{"formula": "Hf4GaGeC2", "sg": "#187", "case": "substitutional yttrium impurity at the hafnium site (site 2 of 2), on 1 of 16 sublattice sites", "xc": "r2SCAN", "unit-cell edge length a [Å]": 3.312, "length of lattice vector c [Å]": 13.69, "average nearest-neighbor distance at the 3-coordinate dopant site [Å]": 2.476, "ΔV_atom/V_atom [%]": 1.529}
{"formula": "Ag2In3Bi", "sg": "#42", "case": "neutral vacancy on the bismuth sublattice, supercell size: 36 atoms", "xc": "r2SCAN", "mean density of states in a window of roughly ±0.4 eV centred on EF [states/eV per atom]": 0.390}
{"formula": "ZrGaSe", "sg": "#129", "case": "(100) surface, thickness t = 5.5 Å", "xc": "v2-sregTM", "work function Φ [eV]": 4.12}
{"formula": "TiPt4Se10", "sg": "#164", "case": "substitutional gallium impurity at the platinum site (site 1 of 2), on 1 of 12 sublattice sites", "xc": "r²SCAN+D3(BJ)", "mean density of states in a window of roughly ±0.4 eV centred on EF [states/eV per atom]": 0.242}
{"formula": "Co2AlSi2", "sg": "#164", "case": "substitutional titanium impurity at the aluminum site, on 1 of 6 sublattice sites", "xc": "r2SCAN", "mean density of states in a window of roughly ±0.4 eV centred on EF [states/eV per atom]": 0.313}
{"formula": "Ag2ClBr", "sg": "#122", "xc": "PET-OMAD-S (machine-learned potential)", "c44 [GPa]": 6.09, "Poisson's ratio (Hill)": 0.450}
{"formula": "Ti4Pt5Zn", "sg": "#123", "case": "(110) surface, thickness t = 7.9 Å", "xc": "r2SCAN", "⟨dNN⟩ [Å]": 2.593, "z_max − z_min of the slab's atomic positions [Å]": 6.645, "smallest interatomic separation [Å]": 2.408}
{"formula": "Mg3PdAl3Sn2", "sg": "#189", "xc": "vdW-DF3-opt2", "mean atomic volume [A^3/atom]": 20.1}
{"formula": "α-PbO2-type germanium(IV) oxide", "sg": "#60", "xc": "PBEsol", "ΔEf [eV/atom]": -1.76, "measured": "GeO2 (hexagonal, P3121): formation enthalpy = -132.6 kcal/mol"}
{"formula": "In4Se3S", "sg": "#44", "case": "substitutional antimony impurity at the selenium site (site 1 of 3), on 1 of 12 sublattice sites", "xc": "LDA", "remark": "doubtful", "total magnetization of the cell [μ_B]": 0.199, "maximum spin magnetic moment on a single atom [μ_B]": 0.073}
{"formula": "TiCoAs", "sg": "#62", "case": "(010) surface, thickness t = 7.3 Å", "xc": "HSE06", "remark": "doubtful: it includes the strain energy of another functional's geometry", "surface energy γ [J/m2]": 2.35}
{"formula": "ZnInNO", "sg": "#29", "xc": "HSE06", "reflectivity at 589 nm [%]": 16.48, "refractive index n (λ = 589 nm)": 2.270, "imaginary refractive index (589 nm)": 0.423, "refractive index n (λ = 193 nm)": 2.120, "imaginary refractive index (193 nm)": 1.056}
{"formula": "V5Pd", "sg": "C2/m", "case": "(110) surface, 11.4 Å film", "xc": "HSE06", "computed band-gap energy [eV]": 0.00}
{"formula": "Na2TlInS4", "sg": "#10", "case": "substitutional selenium impurity at the sulfur site (next to 2 In, 3 Na and 1 Tl), on 1 of 16 sublattice sites", "xc": "HSE06", "computed width of the largest electronic gap close to EF [eV]": 1.553, "computed energy separation between the highest filled and lowest empty states [eV]": 1.553}
{"formula": "CoPt", "sg": "#141", "case": "(101) surface, thickness t = 10.0 Å", "xc": "PBEsol", "surface energy γ [J/m2]": 2.90}
{"formula": "FrAgSnF6", "sg": "#149", "xc": "HSE06", "c44 [GPa]": 7.87, "Poisson's ratio (Hill)": 0.349, "longitudinal acoustic velocity (polycrystalline average) [km/s]": 2.459, "polycrystalline transverse sound velocity [km/s]": 1.184, "Debye temperature derived from elastic moduli [K]": 139.1}
{"formula": "Ca2Pb (dicalcium plumbide)", "sg": "#62", "xc": "HSE06", "computed band-gap energy [eV]": 0.00, "measured": "band gap = 0.45 eV (approximate)"}
{"formula": "Sc2PBi", "sg": "#166", "xc": "PBEsol", "incompressibility [GPa]": 82}
{"formula": "VPt2Se4Te2", "sg": "C2/m", "xc": "rVV10", "mean density of states in a window of roughly ±0.4 eV centred on EF [states/eV per atom]": 0.551, "spin polarization around the Fermi energy [%]": 49.30, "maximum spin magnetic moment on a single atom [μ_B]": 1.559}
{"formula": "MgSc2Pt2", "sg": "#127", "case": "neutral vacancy on the platinum sublattice, 30 atoms per supercell, pure elements as reference", "xc": "SevenNet-l3i5 (machine-learned potential)", "energy of formation [eV]": 2.55}
{"formula": "Se3S5", "sg": "#1", "xc": "PBEsol+D3(BJ)", "computed band-gap energy [eV]": 0.35}
{"formula": "Ga3AlPAs3", "sg": "#7", "case": "neutral gallium interstitial, supercell size: 32 atoms", "xc": "r2SCAN", "maximum atomic displacement in the host lattice [Å]": 1.344}
{"formula": "Sr3TiAl2O9", "sg": "P-3m1", "xc": "PBEsol", "ΔEf [eV/atom]": -2.94}
{"formula": "MgNiP", "sg": "#194", "case": "substitutional boron impurity at the phosphorus site, on 1 of 8 sublattice sites", "xc": "PBEsol+DMFT", "maximum dynamically screened moment of a d shell in the paramagnetic state [μ_B]": 0.100, "largest equal-time local magnetic moment of any d shell [μ_B]": 0.973}
{"formula": "Cu2As2ClF9", "sg": "#1", "case": "pair arrangement: intermediate", "xc": "rVV10", "remark": "not the ground state; doubtful: the reference from which the result counts may be unsound", "pair association energy (negative favors association) [eV]": -0.334}
{"formula": "WTiO4", "sg": "#18", "case": "(010) surface, thickness t = 9.9 Å", "xc": "PBEsol", "surface energy γ [J/m2]": 0.93}
{"formula": "PtBi2Se", "sg": "#166", "case": "substitutional tellurium impurity at the selenium site, on 1 of 7 sublattice sites", "xc": "PBEsol", "mean density of states in a window of roughly ±0.4 eV centred on EF [states/eV per atom]": 0.473}
{"formula": "TaPd2Zn", "sg": "#123", "xc": "PBEsol", "lowest zone-centre optic mode frequency (negative when imaginary) [cm^-1]": 115.1}
{"formula": "Au3SbBi2", "case": "(100) thin film, ~14 Å thick ({11-20} of the parent hexagonal lattice), outermost Bi replaced by Sn", "xc": "PBEsol", "work function Φ [eV]": 4.30}
{"formula": "double perovskite Ba2CdTeO6", "xc": "MACE-MPA-0 (machine-learned potential)", "ΔEf [eV/atom]": -2.08}
{"formula": "NaAgIn2Te4", "sg": "#121", "case": "substitutional tin impurity at the indium site, on 1 of 10 sublattice sites", "xc": "r2SCAN", "remark": "doubtful: the k-mesh, or the interpolation on it, may be too coarse", "average nearest-neighbor distance at the 4-coordinate dopant site [Å]": 2.896}
{"formula": "Sc3Co2Pd", "sg": "#123", "case": "(110) surface, thickness t = 4.4 Å", "xc": "PBEsol+SOC", "net magnetic moment μ [μB per atom]": 0.00}